Computed values

crystal & space group & system & theory & result \\
\hline
Cu (copper) & Fm-3m, #225 & solute element Ga at the (111)-oriented free surface, substitutional Ga on a first-layer Cu site at the base of the {100}-microfaceted (A) step of unreconstructed (557), terrace width 12.4 Å, Ga spacing 7.6 Å along the step & DFT (PBEsol) & height relative to the unrelaxed step edge -1.88 angstrom; Δx from the unrelaxed step edge (+x towards the lower terrace) 1.57 angstrom; closest Ga-Cu contact 2.48 angstrom \\
Ir (iridium) & Fm-3m, #225 & atomic Cl_ads on the (111) face, unreconstructed vicinal (332), close-packed B-type steps (triangular microfacet), terrace width 12.5 Å, one Cl per 8.1 Å of step length, Cl at a step site bound to 2 step-edge Ir & DFT (PBEsol) & height relative to the unrelaxed step edge 1.54 angstrom; Δx from the unrelaxed step edge (+x towards the lower terrace) 0.89 angstrom; closest Cl-Ir contact 2.34 angstrom \\